| Crystal | System | Theory | Remark | Association energy (positive if bound) for V_Hf⁻ + H_i⁺ ⇌ (V_Hf–H_i)⁰ [eV] |
|---|---|---|---|---|
| ferroelectric orthorhombic HfO2 | nearest-neighbor V_Hf–H_i pair | DFT (r2SCAN) | the host may rearrange around v_Hf–H_i(0); the host may rearrange around v_Hf(-1); v_Hf can rearrange into a lower defect | 1.57 |